(11-28)[1-100] symmetric tilt grain boundary of hcp Ru by LAK + Landauer transport (remark: the same calculation in r2SCAN missed its lab check) => area-normalized resistance 0.754 fΩ m², average electron reflection coefficient 57.0 %, area-normalized Landauer conductance 0.7551 ×10¹⁵ S/m²
hydroxylated monoclinic HfO2(-111), with 2.3 terminal OH and 2.3 bridging OH per nm², F atom (in FN; bonded to N) of reacted NF3 (split into FN (on O) and 2 × F (on Hf)), coverage 0.76 per nm² by HSE06 ΔSCF on r2SCAN+rVV10 geometries (remark: its lab check passed, but had no case like this; other products may be lower; less sure, as electrons probably drifted into a level that the hole pulls down) => F 1s BE (vs. E_vac of the adsorbate-free surface, one-point calibration to experiment) 690.87 eV
gaseous TiCl4(OMe2), name: tetrachloro(dimethyl ether)titanium by ωB97X-D3(BJ) => ZPVE 2.422 eV
surface reaction Si3H8* → SiH3SiH2SiH2* + H* on the Ni-terminated δ-Ni2Si(100) surface (axes b < a < c) by RPBE//rev-vdW-DF2 (remark: not checked against measurements; an adsorbate has partly split) => ΔE of reaction with adsorbates at infinite separation -0.65 eV
Sc + Pb system (two neutral atoms in free space), lowest unrestricted SCF solution located by scalar-relativistic r2SCAN => expectation value of the S² operator with the atoms 1.3 Å apart 0.76, expectation value of the S² operator with the atoms 1.4 Å apart 0.76, expectation value of the S² operator with the atoms 1.5 Å apart 0.75, expectation value of the S² operator with the atoms 1.6 Å apart 0.75, expectation value of the S² operator with the atoms 1.8 Å apart 0.76, expectation value of the S² operator with the atoms 2 Å apart 0.78
K [Fm-3m] by r2SCAN + Boltzmann transport with electron-phonon scattering => electron-phonon resistivity ρ_e-ph at T = 295 K 3.18 uOhm cm, electron mean free path λ at 295 K, from the ρλ product and the phonon-limited resistivity 72.3 nm
gas-phase reaction HfF2Cl2 → HfF2Cl + Cl by a collision-limit estimate on r2SCAN-D4//PBE0-D3(BJ) (remark: not checked against measurements) => upper bound on log10(k∞/s⁻¹) at 200 °C -39.1, upper bound on log10(k∞/s⁻¹) at 300 °C -29.4, upper bound on log10(k∞/s⁻¹) at 400 °C -22.5
interstitial hydrogen in amorphous gallium zinc oxide (Ga:Zn = 1:5), independent structural model 4 with 150 atoms by HSE06 + transition-state theory with r2SCAN prefactors (remark: a learned potential made the glass; the activation energy is too high, to judge by measurements) => lg(D / cm² s⁻¹) at 100 °C for q = +1 -15.5, lg(D / cm² s⁻¹) at 200 °C for q = +1 -12.6, lg(D / cm² s⁻¹) at 300 °C for q = +1 -10.6, lg(D / cm² s⁻¹) at 400 °C for q = +1 -9.3
symmetric tilt grain boundary on the (305) plane about the [010] axis in MoSi2 (C11b structure) by DFT (PBEsol) (remark: not checked against measurements; a lower structure may exist) => grain boundary energy 2.057 J m-2
bcc Sr, at the r2SCAN equilibrium geometry by DFT (PBEsol) => ρλ at constant λ 33.4 ×10⁻¹⁶ Ω m²
NH3* dissociation to NH2* + H* on NH/Rh(111) with 7.9 NH species/nm², lateral cell area: 1.01 nm² by r2SCAN+rVV10//rev-vdW-DF2 (remark: the same calculation in rev-vdW-DF2 missed its lab check on clean surfaces' barriers; the layer rearranges into a higher form than its reference, and a lower one may exist; the slab's lower magnetic state isn't used; it binds differently on the clean surface) => transition-state energy relative to that on the clean surface, both referenced to the gas phase 0.66 eV
ZnGaInO4 [P2/m], substitutional Cr impurity at the Ga site (Cr_Ga), Ga and Zn ordered in rows, charge +1, spin 1, about Cs symmetry, nucleus: Cr with 5 O at 1.75 to 2.09 Å, part of the defect and with the most spin by r2SCAN on HSE06 geometries => Voronoi spin population of the atom 1.904 electrons
K + Cd system (two neutral atoms in free space), head-on approach along the lowest potential curve found, at the stated c.m. energy by scalar-relativistic CCSD(T) (remark: not checked against measurements) => minimum interatomic separation R_min in a collision at 1000 eV 0.592 angstrom, minimum interatomic separation R_min in a collision at 3000 eV 0.4008 angstrom
gas-phase reaction [Al(OiPr)3]2 → 2 Al(OiPr)3 by a collision-limit estimate on r2SCAN-D4//PBE0-D3(BJ) (remark: not checked against measurements) => upper bound on log10(k∞/s⁻¹) at 200 °C -11.1, upper bound on log10(k∞/s⁻¹) at 300 °C -5.6, upper bound on log10(k∞/s⁻¹) at 400 °C -1.8
indium zinc oxide (amorphous, 1 In per 1 Zn), In atom (bonded to 6 O; 2.76 Å from the defect) at interstitial H (charge -1; as H on metal; nearest metals Zn at 1.6 Å, In at 1.9 Å, Zn at 2.4 Å, Zn at 2.7 Å and In at 2.8 Å) by DFT (r2SCAN) (remark: such values missed their lab check, which had only other elements; a learned potential made the glass; usually not the lowest form at this charge) => ¹¹⁵In C_Q -207 MHz, electric field gradient asymmetry parameter 0.58
a free-standing (100) film of 12 cation layers cut from rock salt (Fm-3m) GaN, bare by one-shot HSE06 on r2SCAN+rVV10 orbitals and geometries (remark: this method missed its lab check; the k-mesh can miss a band edge) => E_vac − E_VBM(bulk) averaged over both surfaces 5.35 eV
MoP [P-6m2], free-standing 1.78 nm thick (11-20) film, 11 monolayers by PBEsol on rescaled r2SCAN geometries (remark: functionals differ widely on its moments) => max. site magnetic moment 0.00 μ_B
wurtzite GaN co-doped with Ca (8.33% of cation sites) and Hf (8.33% of cation sites), (0001) film, +2% epitaxial strain, one Ga40Ca4Hf4N48 SQS supercell, single-domain state by DFT-LDA (remark: not checked against measurements) => elastic stiffness coefficient c11 (Voigt notation) 277 GPa, elastic stiffness coefficient c12 (Voigt notation) 114 GPa, elastic stiffness coefficient c13 (Voigt notation) 104 GPa, elastic stiffness coefficient c33 (Voigt notation) 266 GPa, elastic stiffness coefficient c44 (Voigt notation) 84 GPa
an O vacancy in amorphous In-Ga-Zn oxide (In:Ga:Zn = 1:3:2), 168-atom sample no. 8, Fermi level at the conduction band minimum, against ½O2 by HSE06 (relaxed in HSE06) (remark: a learned potential made the glass; not checked against measurements) => site-minimum formation energy, charge +2 2.77 eV, site-minimum formation energy, charge 0 2.86 eV
amorphous TiO2 with 4.1 OH per nm², reaction HfCp2Me2 → Hf(C5H5)2Me* + Me* (HfCp2Me2 = bis(cyclopentadienyl)dimethylhafnium), 1.46 nm² cell, gas at 10 Pa by transition-state theory on optB88-vdW//r2SCAN+rVV10 (remark: r2SCAN+rVV10 missed its lab check on sticking probabilities; a lower path may exist; one patch of a glass that a learned potential made; with estimated vibrations) => common logarithm of the forward reaction rate coefficient (per second, from the adsorbed state) at 250 °C 4.5
V_O near the SiO2/GaN(1-100) interface, site in the amorphous SiO2 film, 1.4 Å off interface 2, CN = 2 (Si) by hybrid DFT (HSE06) (remark: one site in one model; this method missed its lab check) => effective Hubbard correlation energy U of the defect at charge +1 -0.85 eV
SiCl4 adsorbate on the clean (110) surface of niobium, coverage 0.81 per nm², reacted: split into SiCl (on Nb) and 3 × Cl (on Nb), 3 Si-Cl bonds opened by rev-vdW-DF2 (remark: the same calculation in r2SCAN+rVV10 missed its lab check; other products may be lower) => adsorption energy with surface reaction, referenced to the gas-phase molecule (exothermic negative) -6.48 eV
indium gallium oxide (amorphous, 1 In per 1 Ga), O atom (bonded to 3 In and 1 Ga; 3.19 Å from the defect) at interstitial H (charge -1; as a hydroxyl; nearest metals Ga at 2.4 Å, In at 2.6 Å, In at 2.7 Å, Ga at 2.8 Å and Ga at 2.9 Å) by LAK on r2SCAN geometries (remark: such values missed their lab check; a learned potential made the glass; the structure isn't a minimum in HSE06; metals trap two of the electrons, and in HSE06 such forms are almost never as stable as charge +1; includes a lasting rearrangement of the glass) => ¹⁷O quadrupole coupling C_Q (eQV_zz/h) -2.82 MHz
CHCHCHCHCO on Co(0001) by optB88-vdW//rev-vdW-DF2 (remark: the same calculation in rev-vdW-DF2 missed its lab check) => formation energy taking CH4(g), H2O(g) and H2(g) as reference states 5.27 eV
the gas-phase dissociation Mn(MeCp)(CO)⁻ → Mn(CO) + MeCp⁻ by ωB97M-V//ωB97X-D3(BJ) (remark: not checked against measurements; spin-contaminated; a ligand is only loosely held, with no true bond) => energy change on dissociation at 0 K 1.63 eV
CuAu-ordered AlGaAs2 [P-4m2], substitutional B impurity at the Ga site (B_Ga), ordered phase of the alloy, optimal growth conditions for incorporation, chemical potentials of -0.24 eV (B) and -0.9 eV (Ga) relative to their elemental references by r2SCAN with HSE06 band edges (remark: not checked against measurements) => formation energy (charge 0, Fermi level at VBM) 1.14 eV, formation energy with the Fermi level at midgap 1.14 eV
the gas-phase dissociative electron attachment e⁻ + Rh(Me-amd)(cod) → Rh(cod)⁻ + Me-amd, Me-amd: N,N'-dimethylacetamidinato, cod: 1,5-cyclooctadiene by B2GP-PLYP-D3(BJ)//ωB97X-D3(BJ) (remark: not checked against measurements; a ground state's spin is unsure) => thermochemical reaction threshold ΔE(0 K) 3.84 eV
gaseous CoOI, name: iodooxocobalt by ωB97M-V//ωB97X-D3(BJ) (remark: not checked against measurements; includes a large, rough spin-orbit shift; spin-contaminated) => vertical ionisation energy (VIE) 9.65 eV
8-formula-unit BaTiO3 perovskite supercell with 6 Zr substituted for Ti, one quasi-random cell, stress-free, space group Cmc21, pseudocubic axes a ≤ b ≤ c, single domain at 0 K and fixed strain by DFT (PBEsol) (remark: not checked against measurements; the cell is polar, so this may be a frozen ferroelectric's response) => ε_r along b between E = −1 and +1 MV/cm 104, b-axis polarization induced by an electric field of 1 MV/cm 9.10 μC/cm², ESD at 1 MV/cm along b 4.12 J/cm³
amorphous SiO2 with 4.1 OH/nm², reaction [C2F3O2]* + Ru(tmm)(CO)3 → [C2F3O2]Ru(tmm)(CO)2* + CO (Ru(tmm)(CO)3 = tricarbonyl(trimethylenemethane)ruthenium) at a full inhibitor layer of CF3COOH (bound by CF3COOH + OH* → C2O2F3* + H2O; 3.4 per nm²), less one molecule per cell,, supercell area 1.45 nm², p_gas = 10 Pa by transition-state theory on ωB97M-V//r2SCAN+rVV10 (remark: not checked against measurements; an unconfirmed saddle; one patch of a glass that a learned potential made; the slab has a lower form; with estimated vibrations) => E_a(from adsorbed state, 250 °C) in the Arrhenius rate law 1.55 eV, common logarithm of the forward reaction rate coefficient (per second, from the adsorbed state) at 250 °C -3.0, log10 of the backward rate constant (s⁻¹) at 250 °C 11.3, log10 of the reactive uptake coefficient at 250 °C -15.2
gas-phase reaction ZnCl(NHEt) → ZnHCl + HN=CHMe by transition-state theory on ωB97M(2)//PBE0-D3(BJ) (remark: not checked against measurements) => log10 of the high-pressure-limit unimolecular rate constant k∞ in s⁻¹ at 200 °C -6.9, log10 of the high-pressure-limit unimolecular rate constant k∞ in s⁻¹ at 300 °C -3.4, log10 of the high-pressure-limit unimolecular rate constant k∞ in s⁻¹ at 400 °C -0.9
ZrHfO4 [Pc], substitutional La impurity at the Zr site (La_Zr), polar orthorhombic phase, Hf and Zr in alternate (001) planes, charge 0, spin 1/2, about C1 symmetry, nucleus: La with 8 O at 2.30 to 2.94 Å, part of the defect, 2.32 Å from the atom with the most spin by hybrid DFT (HSE06) (remark: a lower, rearranged state exists; the isotropic part lacks core polarization) => isotropic part of the ¹³⁹La hyperfine tensor 121 MHz, anisotropic HF constant b of ¹³⁹La (defined by A∥ = a + 2b) 48.8 MHz